Calculated properties

transition-state theory on rev-vdW-DF2//r²SCAN+rVV10 (no better than guessing on published processes) predicts that the initial uptake of bis(2,4-dimethylpentadienyl)ruthenium after the inhibitor acetylacetone (enol) (100 Pa; a layer with a one-molecule gap in each cell wherever it stays) on Ru(0001) (clean) vs. a-SiO₂ (4.1 OH nm⁻²) (precursor supplied at 10 Pa) (remark: this method missed its lab check on sticking probabilities; first steps on ideal surfaces, not a film's selectivity; one patch of a glass that a learned potential made; the slab has a lower form; this approach missed its lab check on selectivity; uptake on Ru(0001) may be too high; uptake on SiO2 is rough) has a log10 of the Ru(0001)/SiO₂ uptake rate ratio at 150 °C of 6.2, a log10 of the Ru(0001)/SiO₂ uptake rate ratio at 250 °C of 4.4 and a log10 of the Ru(0001)/SiO₂ uptake rate ratio at 350 °C of 3.5.